Computed values

With r2SCAN+rVV10, we obtain for Zr₂Si(001) [I4/mcm] covered by NbN(100) [Fm-3m] an ideal work of separation (W_sep) of 2.92 J m⁻², a shortest nearest-neighbor distance across the interface of 2.23 angstrom and a contact potential difference Φ(NbN) − Φ(Zr₂Si) of -0.88 eV.
With r2SCAN+rVV10, we obtain for IrO₂(110) [P4₂/mnm] covered by LaSn₃(110) [Pm-3m] an ideal work of separation (W_sep) of 2.95 J m⁻², a shortest nearest-neighbor distance across the interface of 2.18 angstrom and a contact potential difference Φ(LaSn₃) − Φ(IrO₂) of -2.72 eV.
With r2SCAN+rVV10, we obtain for Ir₃Si(001) [I4/mcm] covered by Hf₃Te₂(001) [I4/mmm] an ideal work of separation (W_sep) of 2.06 J m⁻², a shortest nearest-neighbor distance across the interface of 2.75 angstrom and a contact potential difference Φ(Hf₃Te₂) − Φ(Ir₃Si) of -1.20 eV.
With r2SCAN+rVV10, we obtain for CdP₂(100) [Pna2₁] covered by ZnGeP₂(100) [I-42d] an ideal work of separation (W_sep) of 1.11 J m⁻², a shortest nearest-neighbor distance across the interface of 2.29 angstrom and an interfacial dipole of 0.03 eV.
With DFT (r2SCAN), we obtain for GaIr on amorphous ZrO2 (remark: a learned potential made the glass) a work function of the separated electrode of 4.451 eV and an unrelaxed W_sep of 1.359 J m⁻².
Calculations on I-42d CuAlSe2(110) on P-4m2 AlGaAs2(100) [zincblende (110)] with r2SCAN+rVV10 with dielectric-dependent hybrid r2SCAN band edges (remark: not checked against measurements) yield a valence band discontinuity ΔEv (positive if higher in CuAlSe₂) of -0.48 eV and a conduction band discontinuity ΔEc (positive if higher in CuAlSe₂) of 0.23 eV.
With r2SCAN+rVV10, we obtain for Pt(001)/WO₃(−101) (monoclinic tungsten trioxide type) an equilibrium interface separation deq of 2.12 angstrom.
Calculations on the junction between β-Al₀.₅Ga₁.₅O₃ and β-AlGaO₃ (substrate: β-AlGaO₃(−201)) with a dielectric-dependent hybrid with spin–orbit coupling yield a conduction band discontinuity ΔEc (positive if higher in β-AlGaO₃) of 0.518 eV, a calculated bandgap of β-Al₀.₅Ga₁.₅O₃ of 5.650 eV and a calculated bandgap of β-AlGaO₃ of 6.335 eV.
Calculations on Mo(110) [Im-3m] covered by Ag₃Sn(100) [Pmmn] with r2SCAN+rVV10 yield an ideal work of separation (W_sep) of 3.15 J m⁻², a shortest nearest-neighbor distance across the interface of 2.82 angstrom and a contact potential difference Φ(Ag₃Sn) − Φ(Mo) of -0.12 eV.
With r2SCAN with HSE06 band edges, we obtain for Mo on AlAs(110) (remark: this method failed a lab check: a barrier's change between two contacts on one III–V crystal; this method failed a lab check: a barrier's change between two nitrides or other such compounds on Si or Ge) an electron Schottky barrier of 0.82 eV and a hole Schottky barrier of 1.17 eV.
With a dielectric-dependent hybrid with spin–orbit coupling, we obtain for the junction between SrHf₀.₇₅Ti₀.₂₅O₃ and KTa₀.₂₅Nb₀.₇₅O₃ (substrate: KTa₀.₅Nb₀.₅O₃(001)) a valence band discontinuity ΔEv (positive if higher in SrHf₀.₇₅Ti₀.₂₅O₃) of -0.211 eV, a calculated bandgap of SrHf₀.₇₅Ti₀.₂₅O₃ of 4.915 eV and a calculated bandgap of KTa₀.₂₅Nb₀.₇₅O₃ of 3.020 eV.
With r2SCAN+rVV10 with HSE06 band edges, we obtain for ZrO₂(111) [Fm-3m] grown on AlN(0001)A [P6₃mc] a valence band discontinuity ΔEv (positive if higher in ZrO₂) of -0.89 eV and a conduction band discontinuity ΔEc (positive if higher in ZrO₂) of -1.54 eV.
With r2SCAN+rVV10, we obtain for Ta(110)/YTaO₄(−111) (M′-fergusonite type) an equilibrium interface separation deq of 1.46 angstrom.
Calculations on MgTiO₃(10-14) [R-3] covered by InP(110) [F-43m] with r2SCAN+rVV10 yield an ideal work of separation (W_sep) of 0.70 J m⁻², a shortest nearest-neighbor distance across the interface of 2.16 angstrom and an interfacial dipole of 0.35 eV.
Calculations on Na(110)/Sr-terminated SrZrO₃(101) (orthorhombic perovskite type) with r2SCAN+rVV10 with HSE06 band edges yield an electron Schottky barrier of 1.32 eV.
Calculations on the NbRh₃/c-BN(001) contact with r2SCAN with HSE06 band edges (remark: this method failed its lab check) yield an electron Schottky barrier of 3.44 eV and a hole Schottky barrier of 2.34 eV.